Relaxed structures from a DFT study of these cases:
- a Ga vacancy with added 3 H near the interface of amorphous SiO2 on amorphous InGaZnO4
- a Ga vacancy near the interface of amorphous SiO2 on amorphous InGaZnO4

They can include metastable forms and reference structures, such as a clean host or a free molecule. Learned potentials proposed many of the starting structures, and made any amorphous part.

A periodic cell (Ga19H3In20O150Si35Zn20), relaxed in HSE06:
247
Lattice="11 0 0 0 11 0 0 0 26.3236" pbc="T T T"
O 6.894 4.632 0.038
O 4.32 7.436 0.003
Si 9.334 10.041 0.027
O 9.916 0.496 0.117
O 7.677 10.051 0.244
Zn 9.017 2.085 0.373
O 6.836 2.001 0.49
Zn 0.496 5.923 0.506
O 4.688 3.81 0.615
O 1.537 7.652 0.555
Ga 6.33 0.255 0.699
O 2.092 2.583 0.714
In 5.439 5.902 0.985
O 9.61 6.074 1.033
O 6.82 7.445 1.038
O 9.975 9.045 1.143
O 3.067 10.638 1.064
Zn 3.016 3.997 1.918
O 9.255 3.135 1.967
In 8.698 7.581 2.042
Ga 0.681 8.762 2.042
O 1.131 4.903 2.145
In 2.012 1.095 2.192
O 5.856 10.971 2.432
Zn 4.154 9.659 2.567
Ga 10.779 3.737 2.742
O 4.285 5.525 2.703
O 0.708 10.563 2.76
O 2.303 8.533 3.029
Zn 7.883 2.567 3.105
O 10.64 7.63 3.238
O 3.244 2.603 3.31
O 6.064 2.986 3.271
O 0.617 2.247 3.461
O 3.312 0.014 3.722
Zn 3.521 7.133 3.712
O 8.053 8.732 3.654
Ga 5.524 4.634 3.849
O 6.984 5.764 3.77
Zn 7.274 10.452 3.776
Zn 0.678 6.113 3.867
O 4.953 8.45 3.95
In 4.966 1.345 3.959
O 8.506 0.996 4.12
O 10.215 4.722 4.245
Ga 1.843 9.938 4.306
In 10.584 0.791 4.571
Zn 6.605 7.571 4.576
Ga 2.437 2.309 4.992
O 2.268 6.342 4.984
In 9.682 8.484 5.101
O 0.122 9.89 5.195
O 6.176 0.147 5.286
In 8.358 5.153 5.293
O 4.753 4.824 5.515
O 1.595 0.816 5.608
O 4.137 2.042 5.807
O 7.223 3.472 5.782
O 8.247 7.145 5.847
O 2.689 9.145 5.808
Zn 4.825 9.522 5.761
O 1.731 3.761 5.852
Zn 10.842 3.774 5.956
In 7.783 1.431 6.216
O 9.969 2.033 6.196
Ga 3.026 5.004 6.245
O 0.054 7.327 6.333
Ga 1.853 7.649 6.506
O 5.888 8.038 6.553
O 8.584 9.744 6.616
Ga 5.645 3.806 6.882
O 9.663 4.937 6.934
In 1.984 10.586 7.304
Ga 4.477 1.239 7.441
O 2.996 6.469 7.43
Ga 7.542 8.37 7.351
O 4.286 10.417 7.509
O 6.073 2.117 7.682
O 3.741 3.928 7.745
Ga 10.158 6.549 7.739
Zn 4.972 6.81 7.74
O 6.217 5.267 7.922
Zn 10.572 1.799 8.062
H 9.157 4.582 8.172
Zn 9.407 10.313 8.243
O 8.548 1.16 8.256
O 1.673 8.643 8.291
O 0.263 0.001 8.404
O 2.855 1.297 8.481
O 8.76 7.473 8.518
Ga 2.475 3.112 8.741
O 0.645 3.246 8.851
O 0.36 6.078 9.043
O 6.936 9.264 9.028
O 8.975 4.62 9.191
Ga 7.209 1.466 9.444
Ga 7.186 4.983 9.429
O 4.454 7.802 9.361
In 2.274 6.93 9.49
In 4.946 9.82 9.475
Zn 0.605 9.34 9.764
O 5.556 0.795 9.898
Ga 10.769 4.489 10.013
O 6.843 3.27 10.141
O 9.734 9.726 10.202
In 8.102 8.262 10.438
O 3.157 2.901 10.54
O 3.607 5.691 10.519
Zn 5.056 2.596 10.634
O 6.736 6.309 10.653
In 2.56 0.904 10.834
Ga 4.972 6.827 10.888
O 3.331 10.066 10.865
O 8.286 1.038 11.098
O 1.407 8.142 11.164
Ga 10.004 0.263 11.27
O 0.626 0.988 11.288
O 0.982 5.089 11.347
O 9.9 3.578 11.419
H 8.91 6.046 11.729
O 9.261 6.943 11.703
Zn 2.84 4.437 11.752
In 8.045 2.995 12.003
O 4.762 8.098 12.178
H 6.912 5.315 12.26
O 7.457 9.098 12.342
O 5.739 2.376 12.421
In 0.383 6.799 12.449
In 2.828 8.87 12.671
Zn 7.753 0.09 12.897
Zn 0.209 3.858 12.859
O 7.292 4.716 12.922
O 3.405 1.113 12.959
O 9.753 10.684 13.042
O 4.335 5.205 13.234
Si 4.991 1.323 13.443
Ga 5.813 8.959 13.426
O 5.846 10.921 13.356
O 2.248 6.873 13.531
Zn 8.575 7.861 13.476
O 2.093 4.161 13.65
O 10.361 5.454 13.708
O 10.471 8.267 13.693
O 1.307 10.231 13.729
O 8.283 1.929 13.852
O 10.923 2.281 14.016
Si 10.747 9.817 14.004
Si 2.958 5.498 14.079
In 1.764 1.328 14.235
In 5.723 4.001 14.232
O 6.857 7.77 14.493
O 4.121 9.171 14.469
O 5.015 2.161 14.805
Si 9.509 2.35 14.842
Si 9.842 5.32 15.213
O 9.192 3.852 15.357
O 8.728 6.463 15.522
O 10.284 10.05 15.537
O 6.313 5.298 15.62
O 3.324 5.613 15.647
Si 7.103 6.656 15.691
Si 4.141 9.613 16.042
O 1.997 1.839 16.136
O 9.68 1.477 16.179
O 0.108 5.484 16.189
O 5.419 10.577 16.212
O 2.815 10.415 16.492
O 7.898 10.678 16.574
Si 9.481 10.943 16.615
O 4.344 8.377 17.04
O 4.414 3.683 17.087
Si 3.595 5.067 17.141
O 6.754 7.322 17.121
Si 6.507 0.161 17.235
Si 2.519 0.837 17.261
O 6.335 1.768 17.394
Si 0.603 5.399 17.707
O 2.127 4.856 17.805
Si 5.339 7.438 17.898
O 3.852 1.327 18.037
Si 4.986 2.471 17.978
O 4.498 6.069 18.037
O 10.044 10.647 18.088
O 0.549 6.91 18.299
O 1.429 0.644 18.427
O 10.59 4.454 18.534
O 6.381 10.536 18.714
Si 10.968 0.54 19.073
O 10.206 1.95 19.233
O 5.755 8.065 19.339
O 5.332 3.027 19.46
O 2.572 8.104 19.562
Si 1.171 7.305 19.724
Si 10.363 3.45 19.772
Si 5.85 9.598 19.896
O 4.325 9.935 20.327
O 1.462 5.947 20.527
O 0.116 10.872 20.523
O 3.1 3.809 20.599
O 9.06 3.894 20.634
O 0.177 8.256 20.566
Si 4.695 3.75 20.743
O 0.633 3.486 20.754
Si 3.31 8.799 20.833
O 5.178 5.289 20.869
Si 1.779 4.514 21.166
O 6.74 9.832 21.206
Si 0.588 9.602 21.381
O 4.013 7.624 21.703
O 2.174 9.556 21.689
Si 4.983 6.38 22.043
O 5.045 2.941 22.089
Si 8.819 3.908 22.232
O 6.454 6.927 22.321
O 7.604 2.932 22.614
O 8.879 7.99 22.715
O 1.896 4.803 22.753
O 8.503 5.389 22.808
O 10.89 9.659 22.815
Si 6.837 10.335 22.753
O 6.125 0.769 22.998
O 10.199 3.492 22.953
O 8.429 10.581 23.011
Si 6.168 2.371 23.087
Si 7.835 6.833 23.106
O 4.364 5.6 23.345
Si 9.426 9.369 23.374
O 6.286 9.215 23.742
Si 2.913 5.168 23.947
Si 10.6 3.579 24.513
O 5.826 2.874 24.594
O 7.6 6.851 24.718
O 0.753 2.479 24.779
O 2.43 6.479 24.796
O 2.974 3.814 24.85
O 9.538 9.216 24.97
O 2.989 1.026 25.117
O 10.917 5.065 25.109
O 2.87 9.244 25.169
O 9.165 3.308 25.258
Si 2.239 2.465 25.427
In 6.349 8.497 25.615
In 8.716 5.356 25.7
Si 2.782 7.726 25.798
Si 3.471 10.624 25.827
O 5.109 10.475 25.884
Si 6.004 3.28 26.152

A periodic cell (Ga19H3In20O150Si35Zn20, charge +6, net moment 2 μB), relaxed in HSE06:
247
Lattice="11 0 0 0 11 0 0 0 26.3236" pbc="T T T"
O 6.87 4.554 0.005
Si 9.381 10.131 0.082
O 7.711 10.084 0.165
O 6.72 1.92 0.358
Zn 0.541 5.743 0.448
O 4.599 10.343 0.361
O 9.91 0.592 0.597
Zn 8.753 2.186 0.551
O 1.659 7.414 0.56
Ga 6.277 0.187 0.674
O 1.974 2.392 0.678
O 4.634 3.747 0.658
O 1.867 10.329 0.731
In 5.486 5.825 0.962
O 9.651 5.983 1.006
O 6.833 7.463 1.12
O 10.076 9.064 1.11
In 0.802 0.893 1.599
Ga 0.981 8.741 1.819
Zn 2.983 3.588 1.902
In 8.803 7.571 1.896
O 9.168 3.165 2.164
O 1.125 4.732 2.154
Zn 4.526 9.691 2.425
O 6.191 10.971 2.474
O 4.549 5.628 2.775
O 2.658 8.655 2.786
Ga 10.745 3.689 2.868
O 10.953 7.565 3.104
O 0.652 10.344 3.146
O 0.568 2.093 3.321
O 6.206 2.978 3.267
O 3.593 0.145 3.401
Zn 8.018 2.522 3.514
Zn 3.697 7.202 3.528
O 3.471 3.076 3.698
Zn 0.893 5.984 3.675
O 8.264 8.55 3.717
Zn 7.498 10.343 3.766
In 5.155 1.349 3.908
Ga 5.596 4.581 3.873
O 5.122 8.498 3.978
O 7.136 5.676 4.064
Ga 2.284 10.072 4.055
O 8.69 0.845 4.285
Zn 6.688 7.497 4.438
O 10.391 4.638 4.514
In 10.765 0.662 4.697
O 2.458 6.309 4.815
In 10.048 8.222 4.862
Ga 2.691 2.246 5.088
O 6.281 0.045 5.238
O 1.847 0.671 5.465
In 8.462 5.069 5.517
O 4.965 4.753 5.64
O 2.673 9.116 5.632
Zn 5.094 9.532 5.687
O 7.431 3.222 5.771
O 10.719 9.865 5.842
O 4.397 1.975 5.94
Ga 3.198 5.055 5.946
Zn 0.013 3.745 6.195
O 0.262 6.983 6.205
O 8.691 7.149 6.212
In 7.975 1.154 6.313
O 10.281 1.959 6.286
O 2.071 3.615 6.361
Ga 1.96 7.591 6.386
O 6.158 7.979 6.529
Ga 5.762 3.451 6.796
In 2.128 10.492 7.23
O 3.128 6.364 7.326
O 9.574 4.764 7.387
Ga 7.758 8.471 7.358
O 8.216 10.279 7.357
Ga 4.683 0.958 7.486
O 4.352 10.152 7.538
Zn 4.852 7.19 7.591
O 6.323 1.724 7.665
Ga 10.188 6.593 7.669
Zn 10.099 9.904 7.686
O 6.896 4.782 7.911
Zn 10.706 1.703 8.177
O 4.42 3.701 8.188
O 1.722 8.548 8.153
O 3.006 1.246 8.361
O 8.748 1.945 8.43
Ga 2.673 3.102 8.362
O 9.348 8.076 8.516
O 0.509 10.973 8.494
H 6.256 4.869 8.626
Ga 8.382 3.818 8.686
O 0.861 3.172 8.861
O 0.423 6.041 9.003
O 6.871 8.692 9.221
Ga 7.246 1.311 9.382
In 2.296 6.92 9.396
O 4.446 7.702 9.429
H 6.467 7.855 9.491
In 4.737 9.733 9.709
O 5.684 0.512 9.919
O 6.937 3.11 9.94
Ga 0.033 4.476 9.912
Zn 0.961 9.479 9.878
Zn 5.048 2.961 10.156
O 9.287 4.123 10.277
O 3.145 3 10.379
In 8.579 8.739 10.467
O 10.198 9.961 10.618
O 2.807 10.133 10.608
In 2.527 1.111 10.693
O 3.459 5.735 10.674
O 8.454 1.137 11.207
O 6.93 5.474 11.207
O 6.55 6.77 11.194
O 1.465 7.989 11.153
Ga 4.646 6.915 11.291
Ga 10.198 0.503 11.577
O 0.773 4.859 11.553
O 9.293 7.114 11.634
Zn 2.704 4.32 11.677
O 0.783 1.363 11.782
In 7.782 3.017 11.868
O 4.622 8.635 11.947
O 5.665 2.525 12.129
O 7.45 5.158 12.343
O 7.471 9.212 12.271
In 0.318 6.801 12.426
O 3.413 1.114 12.734
In 2.643 9.026 12.713
Zn 7.743 0.098 12.802
O 5.873 0.099 13.237
Si 4.961 1.495 13.189
O 4.521 6.034 13.205
O 9.677 10.937 13.302
Zn 0.526 4.09 13.376
Zn 8.383 7.84 13.397
Ga 5.703 9.203 13.385
O 2.457 4.426 13.608
O 2.145 7.071 13.587
O 10.264 8.324 13.554
O 1.136 10.177 13.729
O 10.252 5.493 13.758
H 5.306 5.755 13.755
In 1.593 1.267 13.879
O 8.005 2.419 13.98
O 10.721 2.511 13.977
Si 3.088 5.851 14.084
Si 10.572 9.812 14.095
O 6.658 7.864 14.372
O 4.055 9.335 14.418
O 4.914 2.192 14.618
Si 9.394 2.543 14.901
O 6.35 5.292 14.947
Si 9.741 5.466 15.293
In 6.349 3.313 15.377
O 8.587 6.604 15.421
Si 6.947 6.694 15.5
O 9.074 3.998 15.594
O 3.497 5.872 15.623
O 10.138 9.935 15.632
O 2.025 1.947 15.685
Si 4.046 9.746 16.022
O 9.537 1.46 16.058
O 0.033 5.641 16.199
O 5.342 10.687 16.233
O 2.715 10.551 16.417
O 7.796 10.738 16.682
Si 9.392 10.953 16.658
Si 2.394 1.062 16.973
O 4.598 3.91 16.966
O 6.496 7.105 16.96
O 4.247 8.472 16.964
Si 3.585 5.223 17.107
O 6.247 1.957 17.213
Si 6.405 0.258 17.285
O 2.108 4.828 17.596
Si 0.591 5.432 17.706
O 3.698 1.583 17.81
Si 5.214 7.545 17.868
O 1.205 1.078 18.028
Si 4.878 2.629 17.959
O 4.343 6.206 18.127
O 10 10.731 18.107
O 0.601 6.915 18.321
O 10.61 4.437 18.494
O 6.178 10.864 18.819
Si 10.972 0.698 18.982
O 5.815 8.283 19.166
O 10.066 1.992 19.297
O 5.268 3.126 19.411
O 2.56 8.008 19.686
Si 10.344 3.494 19.791
Si 1.09 7.337 19.796
Si 5.747 9.738 19.928
O 4.204 9.929 20.34
O 0.509 10.989 20.301
O 3.106 4.138 20.432
O 0.099 8.402 20.487
O 9.078 4.035 20.649
O 0.666 3.449 20.706
Si 4.665 3.897 20.714
O 1.183 5.992 20.67
O 5.341 5.354 20.912
Si 3.275 8.753 20.939
Si 1.727 4.561 21.147
Si 0.606 9.726 21.29
O 6.591 9.848 21.288
O 4.094 7.631 21.773
O 2.118 9.456 21.81
O 4.883 2.991 22.018
Si 5.057 6.39 22.128
Si 8.776 3.956 22.233
O 7.452 3.099 22.543
O 6.491 6.992 22.526
O 10.73 10.006 22.587
O 1.925 4.656 22.738
Si 6.667 10.412 22.831
O 5.993 0.871 22.944
O 8.604 5.441 22.904
O 8.92 8.113 22.872
Si 6.039 2.467 23.014
O 10.093 3.364 22.958
O 8.244 10.651 23.114
Si 7.938 6.886 23.191
O 4.389 5.514 23.346
Si 9.414 9.586 23.361
Si 2.951 4.995 23.918
O 6.033 9.452 23.962
O 5.694 2.948 24.531
Si 10.545 3.396 24.503
O 0.699 2.285 24.743
O 2.966 3.627 24.821
O 2.432 6.262 24.803
O 7.723 6.887 24.82
O 9.783 9.632 24.942
O 10.894 4.876 25.112
O 2.908 9.029 25.12
O 2.944 0.851 25.151
O 9.129 3.145 25.303
Si 2.195 2.305 25.371
In 6.355 8.354 25.599
In 8.742 5.236 25.666
Si 2.853 7.516 25.735
Si 3.076 10.428 25.941
Si 5.904 3.242 26.094
O 4.421 7.271 26.207
